DFT results

Compound; Case; Functional; Remark; Stiffness coefficient C11 [GPa]; Stiffness coefficient C22 [GPa]; Stiffness coefficient C33 [GPa]; Stiffness coefficient C23 [GPa]; Stiffness coefficient C13 [GPa]; Stiffness coefficient C12 [GPa]
polar orthorhombic (Pca21) HfO2 with Eu on 18.8% of the cation sites and compensating vacancies on 4.69% of the O sites; stress-free, one quasi-random Hf26Eu6O61 cell, single domain, axis 1 the long one and 3 along the polarization as counted from fluorite; r²SCAN+rVV10; "not checked against measurements; the polar phase is strongly distorted; a more distorted form of the stress-free polar phase is lower"; 327; 369; 360; 126; 113; 132
polar orthorhombic (Pca21) Hf0.5Zr0.5O2 with Sr on 6.25% of the cation sites and W on 6.25% of the cation sites; stress-free, one quasi-random Hf14Zr14Sr2W2O64 cell, single domain, axis 1 the long one and 3 along the polarization as counted from fluorite; LDA; not checked against measurements; 367; 378; 358; 133; 125; 153